rev-vdW-DF2 gives monoclinic vanadium(IV) fluoride (VF4) [P21/c, no. 14] (spins antiparallel between neighbouring (001) planes) a magnetization M of 0.00 μB/atom.
LAK gives orthorhombic MgV2O5 [Cmcm, no. 63] (external pressure of 12 GPa) a magnetization M of 0.25 μB/atom.
DFT (PBEsol) gives orthorhombic Ti3Co3RuAl [C2221, no. 20] ([100]–[010] shear strain: +4.5%) a magnetization M of 0.20 μB/atom.
hybrid DFT (HSE06) gives tetragonal In2TiFCl4 [P4/mmm, no. 123] a magnetization M of 0.12 μB/atom.
BLYP predicts that orthorhombic Pt4Co2PdNi [Amm2, no. 38] has a magnetization M of 0.77 μB/atom.
hybrid DFT (HSE06) predicts that CoRhCl6 [R-3] (at 12 GPa) has a magnetization M of 0.00 μB/atom.
PBEsol+SOC predicts that tetragonal CaCoNiGe2 [I-4m2, no. 119] has a magnetization M of 0.14 μB/atom.
M06-SX predicts that cubic Mn2CoMg [F-43m, no. 216] (remark: not the ground state) has a magnetization M of 2.58 μB/atom.
M11 predicts that triclinic C6H8Cl6Cu2N4 [P-1, no. 2] (remark: not the ground state) has a magnetization M of 0.08 μB/atom.
hybrid DFT (HSE06) gives U2PtC2 [I4/mmm] a magnetization M of 0.76 μB/atom.
optPBE-vdW gives orthorhombic MnCoSb3 [Cmmm, no. 65] a magnetization M of 0.65 μB/atom.
v2-sregTM gives VSe [P63/mmc] (+2.4% biaxial strain in the (10-10) plane) (remark: not the ground state) a magnetization M of 1.47 μB/atom.
hybrid DFT (HSE06) predicts that VPt2S3Se3 [Cm] has a magnetization M of 0.11 μB/atom.
DFT (PBEsol) predicts that rhombohedral Cr2Co3Sn2 [R3m, no. 160] (ε_biax = +2% in the (0001) plane, all other strains zero) has a magnetization M of 0.73 μB/atom.
DFT (PBEsol) predicts that Gd2Fe2O3Se2 [I4/mmm] has a magnetization M of 2.30 μB/atom.
DFT (LDA) predicts that cubic Co11Si5 [Pm-3m, no. 221] has a magnetization M of 0.63 μB/atom.
hybrid DFT (HSE06) predicts that orthorhombic CrV2CN2 [Fmmm, no. 69] has a magnetization M of 0.16 μB/atom.
hybrid DFT (HSE06) gives cubic BaSrScFeO6 [F-43m, no. 216] a magnetization M of 0.30 μB/atom.
hybrid DFT (HSE06) predicts that tetragonal Ti2Co [I4/mmm, no. 139] (uniaxially strained by +2.4% along [110]) has a magnetization M of 0.15 μB/atom.
r²SCAN+rVV10 gives orthorhombic Fe5Pt4Ni [Pmmm, no. 47] a magnetization M of 1.80 μB/atom.
AM05 predicts that RbCr5S8 [C2/m] (+1% biaxial strain in the (001) plane) has a magnetization M of 1.07 μB/atom.
DFT (PBEsol) gives cubic CuMn2Se4 [Fd-3m, no. 227] (tetrahedral magnetic structure) a magnetization M of 0.00 μB/atom.
hybrid DFT (HSE06) gives hexagonal Ni7Ge [P-6m2, no. 187] ((0001)-plane biaxial strain: +1.2%) a magnetization M of 0.65 μB/atom.
DFT (r2SCAN) predicts that monoclinic TiZrVTe6 [Cm, no. 8] (ε_biax = +1.6% in the (001) plane, all other strains zero) has a magnetization M of 0.20 μB/atom.